Within r2SCAN meta-GGA, monoclinic Ag<sub>3</sub>SiF<sub>7</sub> (Cm) is found to have a single-crystal elastic constant C46 of -9.7 GPa.

Within r2SCAN meta-GGA, monoclinic Yb<sub>2</sub>(SeO<sub>4</sub>)<sub>3</sub> (P2<sub>1</sub>/c) is found to have a net spin moment of 0.12 μB per atom.